Calculated properties

At the PET-MAD-S 1.6 (machine-learned potential) level, fluorite-type silicon(IV) oxide shows a ΔE relative to P3221 of 1348 meV per atom. According to GGA-PBE, Te (tellurium) (C2/m) (remark: doubtful: it includes the strain energy of another functional's geometry) has a ΔE relative to P3221 of 36.70 meV per atom.